DFT results

According to HSE06 hybrid DFT, monoclinic NaSbS2(001) surface [C2/c, No. 15] (5.7 Å film) has a ⟨dNN⟩ of 2.511 Å, a separation of the film's two opposite outermost atomic planes of 3.119 Å and a closest atom–atom distance of 2.350 Å.
At the r2SCAN+rVV10 level, a sheet of CdGeBr4 [C2/m] (2 layers) shows a ⟨dNN⟩ of 2.795 Å, a separation of the outermost nuclei along the surface normal of 9.543 Å and an average interlayer distance d of 6.336 Å.
According to HSE06 hybrid DFT, trigonal RbLiPbCl6(11-20) surface [P312, No. 149] (13.2 Å film) has a ⟨dNN⟩ of 2.527 Å, a separation of the film's two opposite outermost atomic planes of 13.12 Å and a closest atom–atom distance of 2.171 Å.
According to HSE06 hybrid DFT, hexagonal Lu2O2Se(11-20) surface [P6_3/mmc, No. 194] (7.4 Å film) has a ⟨dNN⟩ of 2.272 Å, a separation of the film's two opposite outermost atomic planes of 6.553 Å and a closest atom–atom distance of 2.120 Å.
At the DFT (PBEsol) level, tetragonal IrNi4(110) surface [I4/m, No. 87] (11.9 Å film) shows a ⟨dNN⟩ of 2.444 Å, a separation of the film's two opposite outermost atomic planes of 10.83 Å and a closest atom–atom distance of 2.404 Å.
According to HSE06+D3, a sheet of TiS2 [P63mc] (3 layers) has a ⟨dNN⟩ of 2.407 Å, a separation of the outermost nuclei along the surface normal of 14.84 Å and an average interlayer distance d of 6.014 Å.
According to DFT (PBEsol), a (10-10) slab of Ca2Au6Sb (about 11 Å thick (on the ordered crystal's own axes), with Ag for the outermost Au) has a ⟨dNN⟩ of 2.805 Å, a separation of the outermost nuclei along the surface normal of 9.733 Å and a minimum distance d_min from a substitution site to any atom in the rest of the slab of 2.697 Å.
According to r2SCAN meta-GGA, orthorhombic Ca8Mg2In(100) surface [Imm2, No. 44] (8.2 Å film) has a ⟨dNN⟩ of 3.294 Å, a separation of the film's two opposite outermost atomic planes of 6.014 Å and a closest atom–atom distance of 3.145 Å.
According to r2SCAN meta-GGA, monoclinic KHfO3(010) surface [C2/c, No. 15] (11.4 Å film) has a ⟨dNN⟩ of 2.007 Å, a separation of the film's two opposite outermost atomic planes of 10.58 Å and a closest atom–atom distance of 1.527 Å.
At the r2SCAN meta-GGA level, rhombohedral Au3Al2(10-11) surface [R-3m, No. 166] (10.5 Å film) shows a ⟨dNN⟩ of 2.565 Å, a separation of the film's two opposite outermost atomic planes of 9.321 Å and a closest atom–atom distance of 2.473 Å.
At the r2SCAN meta-GGA level, tetragonal YCuSb2(100) surface [P4/nmm, No. 129] (4.3 Å film) shows a ⟨dNN⟩ of 2.735 Å, a separation of the film's two opposite outermost atomic planes of 3.856 Å and a closest atom–atom distance of 2.613 Å.
At the r2SCAN meta-GGA level, orthorhombic Ti6VRh5(010) surface [Cmmm, No. 65] (6.4 Å film) shows a ⟨dNN⟩ of 2.603 Å, a separation of the film's two opposite outermost atomic planes of 4.320 Å and a closest atom–atom distance of 2.551 Å.
At the DFT (PBEsol) level, orthorhombic Ca6AgGa5(100) surface [Cmmm, No. 65] (7.7 Å film) shows a ⟨dNN⟩ of 3.082 Å, a separation of the film's two opposite outermost atomic planes of 5.266 Å and a closest atom–atom distance of 2.979 Å.
According to DFT (PBEsol), a (101) slab of Sc3PdGa2 (about 9 Å thick ({310} on the underlying cubic axes), with Pb for the outermost Ga) has a ⟨dNN⟩ of 2.778 Å, a separation of the outermost nuclei along the surface normal of 8.865 Å and a minimum distance d_min from a substitution site to any atom in the rest of the slab of 2.993 Å.
According to r2SCAN meta-GGA, tetragonal MnNi2(101) surface [I4_1/amd, No. 141] (10.4 Å film) has a ⟨dNN⟩ of 2.460 Å, a separation of the film's two opposite outermost atomic planes of 10.04 Å and a closest atom–atom distance of 2.375 Å.
According to r2SCAN meta-GGA, monoclinic Pd2Au5Ag2(001) surface [C2/m, No. 12] (8.1 Å film) has a ⟨dNN⟩ of 2.770 Å, a separation of the film's two opposite outermost atomic planes of 6.875 Å and a closest atom–atom distance of 2.728 Å.